Computed values

r2SCAN predicts that LaAl3(BO3)4 [R32] has an elastic shear modulus of 85.7 GPa, an E-modulus of 224 GPa, a Poisson ratio of 0.31, a calculated density of 4.06 g cm⁻³, an inverse volume compressibility of 186 GPa and a universal anisotropy index A^U of 0.56.
r2SCAN predicts that Ba3PdZn [P21/m] has an elastic shear modulus of 6.5 GPa, an E-modulus of 17.2 GPa, a Poisson ratio of 0.33, a calculated density of 5.12 g cm⁻³, an inverse volume compressibility of 14.6 GPa and a universal anisotropy index A^U of 1.7.
r2SCAN gives Sc3ZnC2 [P63/mmc] an elastic shear modulus of 16.9 GPa, an E-modulus of 47.4 GPa, a Poisson ratio of 0.40, a calculated density of 3.91 g cm⁻³, an inverse volume compressibility of 72.5 GPa and a universal anisotropy index A^U of 59.
r2SCAN predicts that BaPdSeO6 [P312] has an elastic shear modulus of 44.9 GPa, an E-modulus of 118 GPa, a Poisson ratio of 0.32, a calculated density of 5.41 g cm⁻³, an inverse volume compressibility of 105 GPa and a universal anisotropy index A^U of 0.93.
r2SCAN gives HfCo2Ga5 [I4/mmm] an elastic shear modulus of 77.6 GPa, an E-modulus of 195 GPa, a Poisson ratio of 0.25, a calculated density of 9.42 g cm⁻³, an inverse volume compressibility of 132 GPa and a universal anisotropy index A^U of 0.11.
r2SCAN gives Sr2Pd6As [C2/m] an elastic shear modulus of 29.8 GPa, an E-modulus of 81.4 GPa, a Poisson ratio of 0.37, a calculated density of 8.58 g cm⁻³, an inverse volume compressibility of 101 GPa and a universal anisotropy index A^U of 0.57.
r2SCAN gives ZrTi4Co5 [P4/mmm] an elastic shear modulus of 79.8 GPa, an E-modulus of 204 GPa, a Poisson ratio of 0.28, a calculated density of 6.88 g cm⁻³, an inverse volume compressibility of 153 GPa and a universal anisotropy index A^U of 0.00.
r2SCAN gives Y2RhSi3 [P6/mmm] an elastic shear modulus of 68.9 GPa, an E-modulus of 171 GPa, a Poisson ratio of 0.24, a calculated density of 5.27 g cm⁻³, an inverse volume compressibility of 103 GPa and a universal anisotropy index A^U of 0.49.